Computed values

At the r2SCAN level, a neutral vacant Zr site (VZr) in Zr4Bi3 intermetallic in I-43d, cubic (28-atom cell, Zr-rich) shows a formation energy E_f of 0.6 eV. According to r2SCAN, a neutral vacant Ba site (VBa) in barium tantalum oxide Ba2TaO4 in I4/mmm, tetragonal (35-atom cell, from the pure elements) (remark: doubtful: it includes the strain energy of another functional's geometry) has a formation energy E_f of 0.5 eV. At the HSE06 level, a neutral vacant O site (VO) in calcium bismuth oxide Ca2BiO4 in Fd-3m, cubic (56-atom cell, from the pure elements) (remark: doubtful: it includes the strain energy of another functional's geometry) shows a formation energy E_f of 0.4 eV. At the LDA level, a neutral vacant Al site (VAl) (site 1 of 4) in scandium aluminum nitride ScAl2N3 in P3m1, trigonal (48-atom cell, from the pure elements) (remark: doubtful: it includes the strain energy of another functional's geometry) shows a formation energy E_f of 9.4 eV. At the r2SCAN level, a neutral vacant Ir site (VIr) in Zr3Ti2Ir3 intermetallic in P63/mcm, hexagonal (32-atom cell, from the pure elements) shows a formation energy E_f of 3.8 eV. At the MACE-MPA-0 (machine-learned potential) level, a neutral vacant Ni site (VNi) in L21 Ni2CuSb (32-atom cell, from the pure elements) shows a formation energy E_f of 0.0 eV. At the LDA level, a neutral Tl interstitial in AgTlS in Pnma (24-atom cell, from the pure elements) (remark: doubtful: it includes the strain energy of another functional's geometry) shows a formation energy E_f of 0.7 eV. At the GAM level, a neutral Zn-on-Cu antisite defect (ZnCu) (site 3 of 4) in Cu9ZnGa2 intermetallic in P4/mmm, tetragonal (48-atom cell, from the pure elements) (remark: doubtful: it includes the strain energy of another functional's geometry) shows a formation energy E_f of 0.2 eV. At the MACE-MPA-0 (machine-learned potential) level, a neutral vacant Se site (VSe) (site 4 of 4) in a sheet of hafnium titanium selenide Hf3TiSe8 (36-atom cell, from the pure elements) shows a formation energy E_f of 2.3 eV. According to optB88-vdW, a neutral Rh-on-Sn antisite defect (RhSn) (next to 5 Ca, 2 Pd, 1 Rh and 4 Sn) in Ca2RhPdSn4 intermetallic in Amm2, orthorhombic (32-atom cell, from the pure elements) (remark: doubtful: it includes the strain energy of another functional's geometry) has a formation energy E_f of 0.5 eV. According to HSE06, a neutral vacant Ga site (VGa) in lanthanum ruthenium gallium boride LaRu2Ga2B in P4/mmm, tetragonal (24-atom cell, from the pure elements) (remark: doubtful: it includes the strain energy of another functional's geometry) has a formation energy E_f of 3.1 eV. According to r2SCAN, a neutral Au vacancy in Sc3Au2CuZn3 in P31m (27-atom cell, from the pure elements) has a formation energy E_f of 2.1 eV. According to r2SCAN+SOC, a neutral Ru-on-Sc antisite defect (RuSc) (next to 4 Pt and 4 Ru) in Sc3Ru2Pt intermetallic in P-3m1, trigonal (36-atom cell, from the pure elements) has a formation energy E_f of 3.1 eV. At the PBEsol level, a neutral vacant Ti site (VTi) (site 1 of 4) in zirconium niobium titanium silicide ZrNbTi6Si8 in P2/m, monoclinic (32-atom cell, from the pure elements) shows a formation energy E_f of 2.0 eV. At the N12 level, a neutral Ag-on-Au antisite defect (AgAu) (next to 6 Ag, 4 Au and 2 Ge) in gold silver germanide Au6Ag5Ge in Immm, orthorhombic (36-atom cell, from the pure elements) (remark: doubtful: it includes the strain energy of another functional's geometry) shows a formation energy E_f of 0.0 eV. According to PBEsol, a neutral Bi-on-Sc antisite defect (BiSc) (next to 1 As, 2 Bi and 3 Sb) in Sc4AsSb2Bi in P2/m, monoclinic (32-atom cell, from the pure elements) has a formation energy E_f of 3.3 eV.